Simulation summary

| compound | space group | method | lowest zone-center optical phonon frequency (negative if imaginary) [1/cm] |
|---|---|---|---|
| tetragonal CoPtCu | P4/nmm, #129 | r²SCAN | 70.79 |